Simulation summary

the Cl⁻ + ZnCl(AsH3)⁺ ion-pair channel of gas-phase ZnCl2(AsH3) under electron impact was studied in ωB97M-V//ωB97X-D3(BJ) (remark: not checked against measurements), where its thermochemical threshold Eth(0 K) equals 7.18 eV.

dissociative electron ionisation of an isolated C2F5 molecule into C2F4⁺, atomic fluorine and 2 outgoing electrons (parent molecule: pentafluoroethyl radical) was studied in ωB97M-V//ωB97X-D3(BJ) (remark: not checked against measurements), where its thermochemical threshold Eth(0 K) equals 12.88 eV.